Bis(cyclopentadienyl)dimethylhafnium adsorbed on a full inhibitor layer of pyridine (bound by pyridine → C5H4N* + ½ H2; 4.7 per nm²) on bare W(110) (1.48 nm² cell) was studied in r2SCAN+rVV10, where its minimum C(molecule)–H(inhibitor) distance equals 2.48 Å, its h(Hf) of the precursor above the uppermost heavy atom of the unperturbed layer equals 3.6 Å and its net Bader charge of the adsorbed molecule equals 0.00 e.
Within r2SCAN+rVV10, tricarbonyl(trimethylenemethane)ruthenium adsorbed on a full inhibitor layer of butanal (bound by butanal → C4H7O* + ½ H2; 5.6 per nm²), less one molecule per cell, on clean TiN(100) surface (1.78 nm² cell) is found to have a minimum C(molecule)–H(inhibitor) distance of 2.63 Å, a h(Ru) of the precursor above the uppermost heavy atom of the unperturbed layer of 0.6 Å and a net Bader charge of the adsorbed molecule of -0.02 e.